Computed values

1. monoclinic Au₂CsF₇ [C2/c], S incorporated on the F sublattice (S_F), 4e (0, 0.68, 0.25): r2SCAN with HSE06 band edges unpaired electron count at charge +1 0.00, unpaired electron count at charge 0 1, unpaired electron count at charge -1 0.00
2. BaZrF6 [Cmme], O on F's site, site 8m at 0 0.07 0.16: r2SCAN with HSE06 band edges (remark: further charges may be stable) unpaired electron count at charge +3 0.00, unpaired electron count at charge +1 0.00, unpaired electron count at charge 0 1, unpaired electron count at charge -1 0.00
3. rhombohedral O₆ScY₃ [R3̄], Mg incorporated on the Sc sublattice (Mg_Sc), site at 0 0 0, multiplicity 3, Wyckoff letter a: r2SCAN with HSE06 band edges unpaired electron count at charge +1 0.00, unpaired electron count at charge 0 1, unpaired electron count at charge -1 0.00
4. monoclinic ordered SiSe₁.₅S₀.₅ [Cm], S vacancy (V_S): r2SCAN+rVV10 with HSE06 band edges unpaired electron count at charge 0 0.00, unpaired electron count at charge -1 1
5. tetragonal Ba₃S₅Ti [I4/mcm], Ba vacancy (V_Ba), site multiplicity 8, Wyckoff letter h, frac. coords 0.16 0.66 0: r2SCAN+rVV10 with HSE06 band edges (remark: further charges may be stable) unpaired electron count at charge +2 0.00, unpaired electron count at charge 0 0.00, unpaired electron count at charge -1 1, unpaired electron count at charge -2 0.00
6. orthorhombic Ca₂O₄Pd [Pbam], Ca-on-Pd antisite (Ca_Pd): r2SCAN with HSE06 band edges (remark: further charges may be stable) unpaired electron count at charge -1 1, unpaired electron count at charge -2 0.00
7. 2H-WSe2 [P63/mmc], Sn on W's site: r2SCAN+rVV10 with HSE06 band edges unpaired electron count at charge +1 1, unpaired electron count at charge -1 1, unpaired electron count at charge -2 0.00
8. Ruddlesden–Popper Ba₃O₇Sn₂, Sn vacancy (V_Sn): r2SCAN with HSE06 band edges unpaired electron count at charge +4 0.00, unpaired electron count at charge +3 1, unpaired electron count at charge +1 1, unpaired electron count at charge 0 0.00, unpaired electron count at charge -1 1, unpaired electron count at charge -3 1
9. monoclinic N₂O₆Pd [P2₁/c], F incorporated on the O sublattice (F_O), 4e (0.03, 0.19, 0.21): r2SCAN+rVV10 with HSE06 band edges (remark: further charges may be stable) unpaired electron count at charge 0 1, unpaired electron count at charge -1 0.00
10. tetragonal Al₃CuP₂Se₂ [P4̄m2], Co incorporated on the Cu sublattice (Co_Cu): r2SCAN with HSE06 band edges (remark: further charges may be stable) unpaired electron count at charge +1 3, unpaired electron count at charge 0 2
11. orthorhombic O₈Sn₃Ti [Immm], vanadium incorporated on the Sn sublattice, Wyck. 2b, frac. coords. 0 0.5 0.5: r2SCAN with HSE06 band edges unpaired electron count at charge +1 0.00, unpaired electron count at charge 0 1, unpaired electron count at charge -1 2
12. tetragonal PtS [P4₂/m], interstitial Pt (Ptᵢ): r2SCAN with HSE06 band edges (remark: further charges may be stable) unpaired electron count at charge +2 0.00, unpaired electron count at charge +1 1, unpaired electron count at charge 0 0.00